crystal, space group, case, theory, result
TiNb2Mo3 intermetallic, P4/mmm, "(101) facet, film thickness 12.0 Å", MS-B86bl, mean density of states in a window of roughly ±0.2 eV centred on EF 1.073 states/eV per atom
CaRuRhC2 (calcium ruthenium rhodium carbide), I-4m2, "(100) facet, film thickness 11.1 Å", SOGGA, mean density of states in a window of roughly ±0.2 eV centred on EF 0.341 states/eV per atom
CaMgAu2, R-3m, -, PBEsol+D3(BJ), mean density of states in a window of roughly ±0.2 eV centred on EF 0.458 states/eV per atom; Fermi velocity averaged over the Fermi surface 7.553 10⁵ m/s
Fe4NiAl5 intermetallic, P4/mmm, "(110) facet, film thickness 6.1 Å", BEEF-vdW, mean density of states in a window of roughly ±0.2 eV centred on EF 1.073 states/eV per atom; maximum spin magnetic moment on a single atom 1.872 μ_B